formula	symmetry	system	theory	remark	result
Rb2K2CdP2	R-3m, no. 166	strontium on the rubidium site (Sr_Rb), 1 in 8	HSE06 hybrid DFT	-	maximum atom-resolved spin moment 0.023 μB
MgVI4	R-3m	-	mBEEF	-	calculated largest gap near EF 2.278 eV; calculated energy separation between the highest filled and lowest empty states 2.278 eV
Pt4Cu3	I4/mmm, no. 139	iridium on the platinum site (Ir_Pt) (site 1 of 2), 1 in 20	r2SCAN meta-GGA	-	density of states within about 0.4 eV of the Fermi energy 0.896 states/eV per atom
CsNa2F3(010) slab	Immm, no. 71	6.9 Å film	SOGGA	-	ionization potential (IP) 5.74 eV
delta-Pd2Al3	P-3m1, no. 164	antimony on the palladium site (Sb_Pd), 1 in 12	r2SCAN meta-GGA	doubtful: the k-mesh, or the interpolation on it, may be too coarse	lattice constant a 4.275 angstrom; unit-cell edge length c 5.173 angstrom
Hf4NbMoC5N	P1	-	AM05	doubtful: it includes the strain energy of another functional's geometry	E_f -0.80 eV atom⁻¹
SrMgAgAl2(010) slab	Imm2, no. 44	9.0 Å film	AM05	-	vacuum work function 2.69 eV
CuIn2Sb2	P21/c	(001) surface, 8.4 Å film	HSE06 hybrid DFT	-	calculated energy band gap 0.00 eV